Simulation summary

Q: What does r2SCAN+rVV10 give for a short-circuited TiN(111)/Hf0.5Zr0.5O2(001)/TiN(111) capacitor with a polar Pca2_1 film and Ti-terminated electrodes (8 cation planes thick, ordered alloy, rock-salt TiN strained to fit the film, abrupt single-domain model, polarization counted from cubic fluorite, with Nb in place of all the outermost cations and 1/2 O added for each outermost cation at its top interface, at the top electrode) (remark: this method missed its lab check; includes any change in the interface's bonding)?
A: The Φn(P away from electrode) − Φn(P toward electrode) is 0.30 eV and the effective screening length of the metal–ferroelectric interface is 0.027 Å.

Q: What does TASK on r2SCAN+rVV10 geometries give for (001)-oriented polar orthorhombic Hf0.5Zr0.5O2 (space group Pca2_1) between short-circuited (110)-oriented molybdenum electrodes (8 cation planes thick, ordered alloy, bcc Mo strained to fit the film, abrupt single-domain model, polarization counted from cubic fluorite, with 1/2 O removed and 1/2 N added for each outermost cation at its top interface, at the bottom electrode) (remark: the same calculation in r2SCAN+rVV10 missed its lab check; includes any change in the interface's bonding)?
A: The Φn(P away from electrode) − Φn(P toward electrode) is 0.04 eV.